DFT results

formula, symmetry, system, theory, remark, result
TaNbTc2, "Fm-3m, #225", -, LDA (VWN), doubtful, electronic density of states near the Fermi level (within about 0.2 eV) 0.335 states/eV per atom
Pd4Se, "P-42_1c, #114", "(001) surface, 5.6 Å film", r²SCAN, -, electronic density of states near the Fermi level (within about 0.2 eV) 0.777 states/eV per atom
V2TaMoC4, "C2/m, #12", -, GGA-PBEsol, -, electronic density of states near the Fermi level (within about 0.2 eV) 0.454 states/eV per atom; G_Hill 208.6 GPa; modulus of elasticity (Hill average) 516.9 GPa; Poisson's ratio from the Hill-averaged bulk and shear moduli 0.239; polycrystalline longitudinal sound velocity 8.154 km s⁻¹; polycrystalline transverse sound velocity 4.775 km s⁻¹
Hf2Ni3Si4, Cmce, "(110) surface, 9.6 Å film", GGA-PBEsol, -, electronic density of states near the Fermi level (within about 0.2 eV) 0.422 states/eV per atom
TaW, Cmmm, "(100) surface, 8.1 Å film", GGA-PBE, -, electronic density of states near the Fermi level (within about 0.2 eV) 1.038 states/eV per atom
TiSe, "Pnma, #62", -, RPBE, "doubtful: the cells may differ in a second way, such as a distortion that only some of them made, so their differences needn't come from the stated change", electronic density of states near the Fermi level (within about 0.2 eV) 0.540 states/eV per atom
rock-salt AlAs, "Fm-3m, #225", "(001) surface, 15.9 Å film", PBE+D3(BJ), -, electronic density of states near the Fermi level (within about 0.2 eV) 0.465 states/eV per atom
MnFe2Ni3, P2/m, "(001) surface, 6.1 Å film", LDA, -, electronic density of states near the Fermi level (within about 0.2 eV) 1.287 states/eV per atom; spin polarization near E_F -30.34 %; largest single-site spin moment (m_max) 2.823 μ_B
SrGa2In2, "Imm2, #44", "(010) surface, 9.8 Å film", GGA-PBE, -, electronic density of states near the Fermi level (within about 0.2 eV) 0.436 states/eV per atom
NiAg, -, "(110)-oriented film, about 8 Å thick, with Li for the outermost Ag", GGA-PBEsol, -, electronic density of states near the Fermi level (within about 0.2 eV) 1.290 states/eV per atom; spin polarization near E_F -67.62 %; largest single-site spin moment (m_max) 0.381 μ_B
Zr2TiN3, "P-3m1, #164", -, LDA, -, electronic density of states near the Fermi level (within about 0.2 eV) 0.340 states/eV per atom
Ni2GeSi, -, "(100)-oriented film, about 9 Å thick, with Ti for the outermost Ge", GGA-PBEsol, -, electronic density of states near the Fermi level (within about 0.2 eV) 0.515 states/eV per atom
Ta2C, "Fd-3m, #227", "(001) surface, 8.8 Å film", GGA-PBE, -, electronic density of states near the Fermi level (within about 0.2 eV) 0.679 states/eV per atom
SnGe, -, "(100)-oriented film, about 11 Å thick, with Ta for the outermost Sn", r²SCAN, -, electronic density of states near the Fermi level (within about 0.2 eV) 0.455 states/eV per atom
IrPdGe, P4/nmm, "(100) surface, 5.8 Å film", r²SCAN, -, electronic density of states near the Fermi level (within about 0.2 eV) 0.697 states/eV per atom
Y2C electride, R-3m, "(11-20) surface, 5.4 Å film", r²SCAN, -, electronic density of states near the Fermi level (within about 0.2 eV) 0.976 states/eV per atom
Pb, "Fm-3m, #225", "(001) surface, 12.3 Å film", GGA-PBEsol, "doubtful: the k-mesh, or the interpolation on it, may be too coarse", electronic density of states near the Fermi level (within about 0.2 eV) 0.617 states/eV per atom
HfNiGe2, "Pmn2_1, #31", "(100) surface, 3.9 Å film", GGA-PBEsol, -, electronic density of states near the Fermi level (within about 0.2 eV) 0.514 states/eV per atom
HfTaS2Te2, P2/m, -, optB86b-vdW, -, electronic density of states near the Fermi level (within about 0.2 eV) 0.494 states/eV per atom
AgAl3, "C2/m, #12", -, GGA-PBEsol, -, electronic density of states near the Fermi level (within about 0.2 eV) 0.315 states/eV per atom
gray antimony (Sb), -, "(10-11) surface, 18.0 Å film", PBE+D3(BJ), -, electronic density of states near the Fermi level (within about 0.2 eV) 0.133 states/eV per atom
tetragonal BaNi2As2, "I4/mmm, #139", -, GGA-PBEsol, -, electronic density of states near the Fermi level (within about 0.2 eV) 0.781 states/eV per atom
ZrTe2, "P-3m1, #164", "2D sheet, 3 layers", LDA, -, electronic density of states near the Fermi level (within about 0.2 eV) 0.336 states/eV per atom
HfTaSe4, "C2/m, #12", -, optB88-vdW, -, electronic density of states near the Fermi level (within about 0.2 eV) 0.357 states/eV per atom